Calculated properties

Q: What does rev-vdW-DF2 give for the reaction Mo(acac)3(g) + 9 H2O(g) → Mo(s) + 15 CO(g) + 39/2 H2(g) (acac: acetylacetonate) (remark: this method missed its lab check, putting depositions too far uphill)?
A: The reaction energy (electronic) is 25.73 eV, the Gibbs free energy of reaction at 200 °C and 1 bar partial pressure of each gas is 5.21 eV, the Gibbs free energy of reaction at 300 °C and 1 bar partial pressure of each gas is 1.89 eV and the Gibbs free energy of reaction at 400 °C and 1 bar partial pressure of each gas is -1.46 eV.

Task: estimate the r²SCAN+rVV10//rev-vdW-DF2 result for the reaction Ru(tmm)(CO)3(g) + 11 H2O(g) → Ru(s) + 7 CO2(g) + 14 H2(g) (tmm: trimethylenemethane) (remark: this method missed its lab check, putting depositions too far uphill).
Answer: reaction energy (electronic) 4.73 eV, Gibbs free energy of reaction at 200 °C and 1 bar partial pressure of each gas -2.12 eV, Gibbs free energy of reaction at 300 °C and 1 bar partial pressure of each gas -3.04 eV and Gibbs free energy of reaction at 400 °C and 1 bar partial pressure of each gas -4.00 eV